DFT results

WSbO5 [Pnma] by r²SCAN → DOS near E$_F$ (about ±0.4 eV) 0.222 states/eV per atom
Sn5Si3 [P3m1] by GGA-PBEsol → DOS near E$_F$ (about ±0.4 eV) 0.164 states/eV per atom
hexagonal Re$_3$VZrHf [P6$_3$mc] by LDA → DOS near E$_F$ (about ±0.4 eV) 0.817 states/eV per atom
trigonal WIn$_8$SSe$_6$ [P3m1], at 0.5 GPa by r²SCAN+rVV10 → DOS near E$_F$ (about ±0.4 eV) 0.233 states/eV per atom
CdMn5Te6 [C2/m] by GGA-PBE → DOS near E$_F$ (about ±0.4 eV) 0.676 states/eV per atom, spin polarization near E$_F$ -7.26 %, maximum site-projected spin moment 3.746 μ_B
Ti3VO8 [P-4m2], -1.5% uniaxial strain along [001] by GGA-PBE (remark: doubtful: the average over energy may be far from the value at the Fermi level itself, and can even change the other way) → DOS near E$_F$ (about ±0.4 eV) 0.244 states/eV per atom, spin polarization near E$_F$ 86.53 %
cubic Co$_7$Zr$_4$Ge$_6$ [Im$\bar{3}$m], [001] axis strained uniaxially by +1% by revPBE → DOS near E$_F$ (about ±0.4 eV) 0.556 states/eV per atom, strain energy 0.946 meV atom⁻¹, tension-positive uniaxial stress 2.062 GPa
rhombohedral Co$_8$NbTa$_2$Ti [R3m] by GGA-PBEsol → DOS near E$_F$ (about ±0.4 eV) 1.411 states/eV per atom, spin polarization near E$_F$ -6.00 %, maximum site-projected spin moment 0.220 μ_B